DFT results

We ran r²SCAN shifted to the HSE06 gap on K6Cd2O5 (Cm) and found that its theoretical absorption edge offset above Eg is 0.13 eV, its photon energy hν at the 10 per micron onset of direct absorption is 3.46 eV, its direct absorption coefficient at 589 nm is 0.00 per μm and its theoretical maximum power conversion efficiency of a 0.5 μm thick solar cell from direct absorption is 10.9 %. When Cs2PuCl6 (P-3m1) is calculated with r²SCAN+rVV10 shifted to the HSE06 gap, the theoretical absorption edge offset above Eg is 0.14 eV, the photon energy hν at the 10 per micron onset of direct absorption is 4.98 eV, the direct absorption coefficient at 589 nm is 0.00 per μm and the theoretical maximum power conversion efficiency of a 0.5 μm thick solar cell from direct absorption is 4.9 %. When MoSeS3Cl (P-1) is calculated with r²SCAN+rVV10 shifted to the HSE06 gap, the theoretical absorption edge offset above Eg is 0.32 eV, the photon energy hν at the 10 per micron onset of direct absorption is 2.85 eV, the direct absorption coefficient at 589 nm is 0.00 per μm and the theoretical maximum power conversion efficiency of a 0.5 μm thick solar cell from direct absorption is 10.7 %. We ran r²SCAN shifted to the HSE06 gap on Ba2In2O5 (barium indium oxide) (P4/mmm, No. 123) and found that its theoretical absorption edge offset above Eg is 0.89 eV, its photon energy hν at the 10 per micron onset of direct absorption is 4.34 eV, its direct absorption coefficient at 589 nm is 0.00 per μm and its theoretical maximum power conversion efficiency of a 0.5 μm thick solar cell from direct absorption is 8.5 %. We ran r²SCAN+rVV10 shifted to the HSE06 gap on hexagonal In2ZnS4 (P6_3mc, No. 186) and found that its theoretical absorption edge offset above Eg is 0.62 eV, its photon energy hν at the 10 per micron onset of direct absorption is 2.66 eV, its direct absorption coefficient at 589 nm is 3.6 per μm and its theoretical maximum power conversion efficiency of a 0.5 μm thick solar cell from direct absorption is 24.4 %. We ran r²SCAN shifted to the HSE06 gap with spin–orbit coupling on PaOSI (R3m, No. 160) and found that its theoretical absorption edge offset above Eg is 0.14 eV, its photon energy hν at the 10 per micron onset of direct absorption is 2.01 eV, its direct absorption coefficient at 589 nm is 12 per μm and its theoretical maximum power conversion efficiency of a 0.5 μm thick solar cell from direct absorption is 27.8 %. When Y4O4Se3 (Amm2, No. 38) is calculated with r²SCAN shifted to the HSE06 gap, the theoretical absorption edge offset above Eg is 0.29 eV, the photon energy hν at the 10 per micron onset of direct absorption is 2.39 eV, the direct absorption coefficient at 589 nm is 0.00 per μm and the theoretical maximum power conversion efficiency of a 0.5 μm thick solar cell from direct absorption is 14.2 %. When Ba2MnPuS5 (barium manganese plutonium sulfide) (Cmc2_1, No. 36) is calculated with r²SCAN+rVV10 shifted to the HSE06 gap, the theoretical absorption edge offset above Eg is 0.05 eV, the photon energy hν at the 10 per micron onset of direct absorption is 1.70 eV, the direct absorption coefficient at 589 nm is 3.9 per μm and the theoretical maximum power conversion efficiency of a 0.5 μm thick solar cell from direct absorption is 31.2 %.